{"formula": "Ba2SrP2O8", "sg": "R-3m", "case": "positive charge carriers (holes)", "xc": "HSE06+SOC", "Seebeck coefficient at 300 K (doping 1e+18 per cm³) [μV/K]": 675, "Seebeck coefficient at 300 K (doping 1e+19 per cm³) [μV/K]": 477, "Seebeck coefficient at 300 K (doping 1e+20 per cm³) [μV/K]": 285, "Seebeck coefficient at 300 K (doping 1e+21 per cm³) [μV/K]": 122}